According to r²SCAN+U, Y2FeCrO6 in P21/c has a ΔEf of -3.04 eV per atom. At the r2SCAN level, Sr8Bi4OF2 in I4/mmm shows a ΔEf of -2.01 eV per atom.